Compound & Space group & Case & Functional & Remark & Result \\
\hline
In5N2As3 & Cm & S substituting for N, 1 in 6 & PBEsol & - & D(E) averaged from about 0.4 eV below to about 0.4 eV above E$_F$ 0.138 states/eV per atom \\
Hf$_8$C$_3$N$_3$ & P$\bar{1}$ & neutral missing Hf atom (site 2 of 5), 28 atoms/cell & r2SCAN+SOC & - & D(E) averaged from about 0.4 eV below to about 0.4 eV above E$_F$ 0.355 states/eV per atom \\
Au-Ag-In compound Au$_5$Ag$_4$In$_6$ & Cm & substitutional Ge impurity at the In site (site 1 of 6), site fraction 1/18 & v2-sregTM & - & D(E) averaged from about 0.4 eV below to about 0.4 eV above E$_F$ 0.351 states/eV per atom \\
Sc-Pt-Al compound ScPt$_3$Al$_2$ & P6$_3$/mmc & - & PBEsol & - & D(E) averaged from about 0.4 eV below to about 0.4 eV above E$_F$ 0.291 states/eV per atom; shear modulus (VRH average) 77.43 GPa; modulus of elasticity (Hill average) 202.1 GPa; single-crystal elastic constant C11 304.6 GPa; single-crystal elastic constant C12 136.6 GPa; single-crystal elastic constant C13 108.7 GPa \\
TiNi5As & P4/mmm & - & N12 & - & D(E) averaged from about 0.4 eV below to about 0.4 eV above E$_F$ 0.515 states/eV per atom \\
IrZnGa4 & I4/mcm & neutral Ir vacancy, 24-atom cell & vdW-DF & - & D(E) averaged from about 0.4 eV below to about 0.4 eV above E$_F$ 0.398 states/eV per atom \\
Ba$_2$Pd$_4$GaSb$_3$ (barium palladium gallium antimonide) & P$\bar{4}$m2 & - & BEEF-vdW & - & D(E) averaged from about 0.4 eV below to about 0.4 eV above E$_F$ 0.552 states/eV per atom \\
Nb-Fe-Ir compound NbFeIr$_2$ & P4/mmm & substitutional Ti impurity at the Nb site, site fraction 1/8 & PBEsol & - & D(E) averaged from about 0.4 eV below to about 0.4 eV above E$_F$ 0.783 states/eV per atom; DOS spin polarization near E$_F$ -30.64 %; net spin magnetisation per cell 8.683 μ_B; highest spin magnetic moment among all atomic sites 1.397 μ_B \\
LaFe$_2$Si (lanthanum iron silicide) & R3m & neutral missing Fe atom (site 2 of 2), 32 atoms/cell & PBEsol & - & D(E) averaged from about 0.4 eV below to about 0.4 eV above E$_F$ 0.933 states/eV per atom; DOS spin polarization near E$_F$ 3.62 %; highest spin magnetic moment among all atomic sites 1.527 μ_B \\
Sr-Pt-Al compound SrPtAl$_2$ & R$\bar{3}$m & neutral interstitial B, 32 atoms/cell & HSE06 & - & D(E) averaged from about 0.4 eV below to about 0.4 eV above E$_F$ 0.345 states/eV per atom \\
HfTiSSe3 & P3m1 & I substituting for Se (site 6 of 6), 1 in 18 & r2SCAN+D3(BJ)+SOC & - & D(E) averaged from about 0.4 eV below to about 0.4 eV above E$_F$ 0.347 states/eV per atom \\
Sc-Rh-In compound Sc$_3$Rh$_2$In$_4$ & P$\bar{6}$ & - & r2SCAN+SOC & - & D(E) averaged from about 0.4 eV below to about 0.4 eV above E$_F$ 0.508 states/eV per atom \\
NbTi$_3$O$_8$ (niobium titanium oxide) & Cm & substitutional P impurity at the O site (site 3 of 8), site fraction 1/24 & HSE06 & - & D(E) averaged from about 0.4 eV below to about 0.4 eV above E$_F$ 0.247 states/eV per atom \\
Zr$_3$C$_2$N & C2/m & - & PBEsol & - & D(E) averaged from about 0.4 eV below to about 0.4 eV above E$_F$ 0.195 states/eV per atom \\
Ba-Au-Zn-In compound BaAuZnIn & R3m & - & BEEF-vdW & - & D(E) averaged from about 0.4 eV below to about 0.4 eV above E$_F$ 0.658 states/eV per atom \\
Zr2Ti2VC5 & R-3m & - & HSE06 & - & D(E) averaged from about 0.4 eV below to about 0.4 eV above E$_F$ 0.183 states/eV per atom \\
Sc-Zn-Pt compound Sc$_8$ZnPt$_{15}$ & C2 & - & r2SCAN & - & D(E) averaged from about 0.4 eV below to about 0.4 eV above E$_F$ 0.257 states/eV per atom \\
Mg2Pd & I41/amd & - & r2SCAN+SOC & - & D(E) averaged from about 0.4 eV below to about 0.4 eV above E$_F$ 0.374 states/eV per atom \\
Sr-Ni-Cu-Zn compound SrNiCuZn & R3m & substitutional Pt impurity at the Ni site, site fraction 1/8 & MVS & - & D(E) averaged from about 0.4 eV below to about 0.4 eV above E$_F$ 0.476 states/eV per atom \\
barium gold nitride Ba₈AuN₂ & No. 12 & - & PBEsol & - & D(E) averaged from about 0.4 eV below to about 0.4 eV above E$_F$ 0.936 states/eV per atom; shear modulus (VRH average) 2.84 GPa; modulus of elasticity (Hill average) 7.65 GPa; VRH Poisson's ratio 0.345 \\
Pd-Cu-Ga compound Pd$_3$Cu$_3$Ga$_2$ & Pmmm & - & vdW-DF3-opt1 & - & D(E) averaged from about 0.4 eV below to about 0.4 eV above E$_F$ 0.307 states/eV per atom \\
Ba-Sr-Cd compound BaSrCd$_2$ & R3m & - & HISS & - & D(E) averaged from about 0.4 eV below to about 0.4 eV above E$_F$ 0.768 states/eV per atom \\
TiGe$_2$ (titanium digermanide) & Pnma & - & LDA & - & D(E) averaged from about 0.4 eV below to about 0.4 eV above E$_F$ 0.374 states/eV per atom \\
AlB$_2$ (aluminum diboride) & P6/mmm & substitutional Au impurity at the Al site, with 12.5% gold & r2SCAN & - & D(E) averaged from about 0.4 eV below to about 0.4 eV above E$_F$ 0.143 states/eV per atom \\
Co-Pd compound Co$_6$Pd & P$\bar{3}$m1 & substitutional Pt impurity at the Co site (site 2 of 6), with 8.33% platinum & vdW-DF & - & D(E) averaged from about 0.4 eV below to about 0.4 eV above E$_F$ 1.112 states/eV per atom; DOS spin polarization near E$_F$ -66.03 %; net spin magnetisation per cell 19.33 μ_B; highest spin magnetic moment among all atomic sites 1.928 μ_B \\
D019 Fe$_3$Sn & - & substitutional In impurity at the Fe site, site fraction 1/18 & HSE06 & - & D(E) averaged from about 0.4 eV below to about 0.4 eV above E$_F$ 0.315 states/eV per atom; DOS spin polarization near E$_F$ -32.01 %; net spin magnetisation per cell 49.09 μ_B; highest spin magnetic moment among all atomic sites 3.118 μ_B \\
Mg2PtAg3 & P2/m & - & SCAN+rVV10 & - & D(E) averaged from about 0.4 eV below to about 0.4 eV above E$_F$ 0.285 states/eV per atom \\
In4Sn5 & I4/mmm & - & HSE06 & doubtful & D(E) averaged from about 0.4 eV below to about 0.4 eV above E$_F$ 0.410 states/eV per atom \\
Pt-Cu-Al compound PtCu$_3$Al & R3m & neutral missing Cu atom (next to 3 Al, 6 Cu and 3 Pt), 35 atoms/cell & r2SCAN & - & D(E) averaged from about 0.4 eV below to about 0.4 eV above E$_F$ 0.381 states/eV per atom \\
Cu$_2$GeS$_2$Se & Imm2 & substitutional Mg impurity at the Cu site, site fraction 1/10 & vdW-DF2 & - & D(E) averaged from about 0.4 eV below to about 0.4 eV above E$_F$ 0.126 states/eV per atom \\
WMo$_5$N$_6$ (tungsten molybdenum nitride) & R32 & substitutional Zr impurity at the Mo site (site 1 of 3), site fraction 1/20 & EV93 & - & D(E) averaged from about 0.4 eV below to about 0.4 eV above E$_F$ 0.551 states/eV per atom \\
Nb2Pt2S7Br & Cm & close pair & rVV10 & doubtful: the average over energy may be far from the value at the Fermi level itself, and can even change the other way & D(E) averaged from about 0.4 eV below to about 0.4 eV above E$_F$ 0.429 states/eV per atom \\